According to r²SCAN, Ag₄Al [I4/m] has a permittivity at 633 nm (ε1) of -15 and a permittivity at 633 nm (ε2) of 3.5.

According to r²SCAN, YCu₈Zn₄ [I4/mmm] has a permittivity at 633 nm (ε1) of -17 and a permittivity at 633 nm (ε2) of 11.

At the r²SCAN level, LaScPd₂Si₂ [P3̄m1] shows a permittivity at 633 nm (ε1) of 3.2 and a permittivity at 633 nm (ε2) of 13.

At the r2SCAN+rVV10 level, Hf₂CBi₂ [R3̄m] shows a permittivity at 633 nm (ε1) of -3.7 and a permittivity at 633 nm (ε2) of 21.

At the r²SCAN level, Ba₃Rh₂Hg₂ [C2/m] shows a permittivity at 633 nm (ε1) of 1.2 and a permittivity at 633 nm (ε2) of 16.

At the r²SCAN level, Ta₄Nb₅In [P4/mmm] shows a permittivity at 633 nm (ε1) of -6.4 and a permittivity at 633 nm (ε2) of 19.

According to r²SCAN, Y₂Ni₄InGe₃ [P4̄m2] has a permittivity at 633 nm (ε1) of -2.9 and a permittivity at 633 nm (ε2) of 14.

According to r2SCAN+rVV10, La₆IrP₂Se₃ [C2/m] has a permittivity at 633 nm (ε1) of 7.3 and a permittivity at 633 nm (ε2) of 1.9.